r2SCAN+rVV10 run on a-Ge₀.₃₆S₀.₆₄ (remark: a learned potential made the glass) finished: density = 2.876 g/cm³, Young's modulus = 19.978 GPa, mean coordination = 2.693, mean bond length = 2.244 Å, formation energy = -0.277 eV/atom
r2SCAN+rVV10 run on amorphous As35Si30S23Te12 (remark: a learned potential made the glass) finished: density = 3.487 g/cm³, Young's modulus = 27.627 GPa, mean coordination = 2.957, mean bond length = 2.363 Å, formation energy = -0.155 eV/atom